Calculated properties

| formula | space group | case | functional | remark | result |
|---|---|---|---|---|---|
| amorphous Ga-Zn oxide (Ga:Zn = 5:1) | - | Ga atom (bonded to 4 O; 3.64 Å from the defect) at interstitial H (charge -1; as H on metal; nearest metals Ga at 1.6 Å, Zn at 2.0 Å, Ga at 3.1 Å, Zn at 3.1 Å and Zn at 3.2 Å) | HSE06 on r2SCAN geometries | such values missed their lab check; a learned potential made the glass; usually not the lowest form at this charge; includes a lasting rearrangement of the glass | quadrupole coupling C_Q of ⁷¹Ga 18.8 MHz |
| S-substituted tetragonal HfO<sub>2</sub> (P42/nmc) with S on 3.12% of the anion sites | - | relaxed lattice, Hf<sub>32</sub>O<sub>62</sub>S<sub>2</sub> simulation cell | HSE06 on r2SCAN+rVV10 geometries | not checked against measurements; the tetragonal cell is distorted, and is tetragonal only on average | highest filled level relative to the polar Pca21 phase's (aligned at the anions) -0.72 eV; lowest empty level relative to the polar Pca21 phase's (aligned at the anions) -0.02 eV |
| hexagonal boron nitride | - | Be<sub>B</sub>-N<sub>B</sub>, at the measured lattice, charge -1, atom: Be with 3 N at 1.54 to 1.56 Å, part of the defect | r²SCAN | - | Bader charge of Be (ground state) 1.66 e |
| amorphous In-Ga-Zn-O (In:Ga:Zn = 4:1:1) | - | O atom (bonded to 3 In and 1 Ga; 2.53 Å from the defect) at an O vacancy holding one H (charge +1; as H on metal; the missing O was bonded to 2 In, 1 Ga and 1 Zn; nearest metals Ga at 1.6 Å, Zn at 2.1 Å, In at 2.4 Å, In at 2.5 Å and Ga at 3.2 Å) | LAK on r2SCAN geometries | such values missed their lab check; a learned potential made the glass | quadrupole coupling C_Q of ¹⁷O 2.07 MHz |
| GaAlSb<sub>2</sub> | P-4m2, no. 115 | point defect Sr<sub>Al</sub>, ordered alloy, elemental reference states for all atomic chemical potentials | HSE06 | not checked against measurements | formation energy with Fermi level in mid gap 0.92 eV; most stable charge with Fermi level in mid gap -1 e; formation energy with Fermi level at valence band top (charge 0) 1.26 eV; formation energy with Fermi level at valence band top (charge -1) 1.47 eV |
| ditantalum carbide (Ta<sub>2</sub>C) | P-3m1, no. 164 | point defect Be<sub>i</sub> | r²SCAN | not checked against measurements | solution energy (against bulk Be) 1.93 eV |
| stannic oxide (SnO<sub>2</sub>) | P4<sub>2</sub>/mnm, no. 136 | cleavage along the (100) plane, rutile structure, cleaved between atomic layers 0.53 Å apart, both surfaces O-terminated | r²SCAN | - | density of broken bonds 13.1 per nm²; longitudinal elastic stiffness along the plane's normal 251 GPa |
| 4H-carborundum | - | C<sub>Si</sub>-Ti<sub>Si</sub>, 4H polytype, charge -1, spin 1/2, on the quasi-cubic site of Si and the quasi-cubic site of Si, about C1 symmetry, nucleus: Si with 4 C at 1.83 to 1.90 Å, 3.15 Å from the atom with the most spin | PBEsol on HSE06 geometries | rough, as it's sensitive to the k-mesh; the isotropic part lacks core polarization | isotropic ²⁹Si hyperfine coupling a -52.7 MHz; axial ²⁹Si hyperfine coupling b (A∥ = a + 2b) -1.19 MHz |
| Se vacancy with added NH near the interface of amorphous HfO2 on monolayer WSe2 | - | located in the single layer of WSe<sub>2</sub>, 1.6 Å off interface #1 | r2SCAN+rVV10 | one site in one model; the passivant doesn't stay bonded at the defect; not checked against measurements | binding energy (positive if bound) relative to a free NH radical (charge -2 before and after) 6.24 eV; binding energy (positive if bound) relative to a free NH radical (Fermi level at the CBM of monolayer WSe2) 6.19 eV |
| 180° wall with an (010) wall plane in the polar o-phase (Pca2_1) of Hf<sub>0.5</sub>Zr<sub>0.5</sub>O<sub>2</sub> | - | with the tetragonal pattern kept and the polar layers shifted by half a cell, cations ordered in planes that alternate along a | GGA-PBEsol | not checked against measurements | wall energy 319.7 mJ/m²; barrier for the whole wall to move one step (with oxygen staying in its cation tetrahedron) 90.2 mJ/m²; change in polarization across the wall (with oxygen staying in its cation tetrahedron) 109.0 μC/cm² |
| 6-atom Zn cluster on CH<sub>3</sub>-terminated Si(111), with one CH<sub>3</sub> per top-layer Si atom | - | minimum-energy piled-up or vertical arrangement | r2SCAN+rVV10 | may include a change of the surface itself | shortest Zn-Zn distance within the cluster 2.54 Å; shortest distance to a surface H atom 2.84 Å; net Bader charge on the cluster 0.07 e; net Hirshfeld spin moment on the cluster 0.0 μB; adhesion energy against the free cluster frozen in this shape (positive if bound) 0.60 eV |
| gallium(III) arsenide (GaAs) | - | point defect Fe<sub>i</sub>, charge +1, spin 3/2, about C3v symmetry, nucleus: As with 4 Ga at 2.47 to 2.49 Å and 1 Fe at 2.88 Å, 2.88 Å from the atom with the most spin, mean of 3 alike | HSE06 | - | quadrupole coupling eQVzz/h of ⁷⁵As 31.1 MHz; field-gradient asymmetry η 0.14; net spin on the atom (in its Voronoi cell) -0.010 electrons; net s spin on the atom (in its PAW sphere) 0.003 electrons; net p spin on the atom (in its PAW sphere) -0.007 electrons; net d spin on the atom (in its PAW sphere) 0.001 electrons |
| α-cristobalite SiO<sub>2</sub>(101) surface with 4.9 single silanol groups per nm² | - | band of the bend of OH bonded to Hf and Si (one mode per cell) at the reacting site after the step O-H* + HfI4 → O-HfI3* + HI, cell area 1.6 nm² | HSE06-D3(BJ) | not checked against measurements; the product may have lower forms | infrared intensity (per cell, field normal to the surface) 140 km/mol |
| bixbyite indium sesquioxide | Ia-3, no. 206 | Ga<sub>In</sub>-Mo<sub>In</sub>, charge +2, spin 1/2, on the In site with 6 O at a mean 2.19 Å and the In site with 6 O at a mean 2.19 Å, about C1 symmetry, nucleus: In with 6 O at 2.15 to 2.35 Å, 3.36 Å from the atom with the most spin | PBEsol on HSE06 geometries | - | quadrupole coupling eQVzz/h of ¹¹⁵In 199 MHz; net spin on the atom (in its Voronoi cell) 0.004 electrons |
| Cu(P(CH3)3)Cp adsorbed on Al/Cu-terminated θ-CuAl2(101) | - | - | optB88-vdW//rev-vdW-DF2 | the same calculation in rev-vdW-DF2 missed its lab check on binding energies; a bond is so stretched that an adsorbate may be little more than its pieces; some starts fell apart, so it may be short-lived | harmonic free energy of adsorption at 10 Pa (200 °C) -0.49 eV; harmonic free energy of adsorption at 10 Pa (300 °C) -0.21 eV; harmonic free energy of adsorption at 10 Pa (400 °C) 0.06 eV |
| amorphous In-Ga-Zn-O (In:Ga:Zn = 3:1:2) | - | O atom (bonded to 2 In and 1 Ga; 2.97 Å from the defect) at interstitial H (charge -1; as H on metal; nearest metals Zn at 1.7 Å, In at 1.9 Å, In at 2.2 Å, In at 2.8 Å and In at 3.2 Å) | r²SCAN | such values missed their lab check; a learned potential made the glass; usually not the lowest form at this charge | quadrupole coupling C_Q of ¹⁷O 4.02 MHz; field-gradient asymmetry η 0.21 |